Simulation summary

hexagonal GeO2, point defect Fe_{i} by r2SCAN meta-GGA => Bader charge of the Fe atom (defect charge +3) 1.88 e, Bader charge of the Fe atom (defect charge +2) 1.45 e, Bader charge of the Fe atom (defect charge +1) 1.11 e
HfO2 (space group Pca21), interstitial Fe by r2SCAN meta-GGA => Bader charge of the Fe atom (defect charge +5) 1.88 e, Bader charge of the Fe atom (defect charge +4) 1.70 e, Bader charge of the Fe atom (defect charge +3) 1.46 e, Bader charge of the Fe atom (defect charge +2) 1.15 e, Bader charge of the Fe atom (defect charge +1) 0.90 e, Bader charge of the Fe atom (defect charge -1) 0.26 e